First-principles data

| formula | case | theory | remark | F binding energy (positive if bound) relative to interstitial F 5.9 Å into amorphous SiO2, Fermi level at the VBM of Si0.75Ge0.25 [eV] | Eb,F (positive if bound) w.r.t. interstitial F 5.9 Å into amorphous SiO2 at EF = Si0.75Ge0.25 mid-gap [eV] | F binding energy (positive if bound) relative to interstitial F 5.9 Å into amorphous SiO2, Fermi level at the CBM of Si0.75Ge0.25 [eV] |
|---|---|---|---|---|---|---|
| F at an O vacancy near the interface of SiO2 with Si-strained Si0.75Ge0.25(110) | 0.3 Å from interface 1 on the amorphous SiO2 side | HSE06 | one site in one model; not checked against measurements | 1.92 | 1.03 | 0.62 |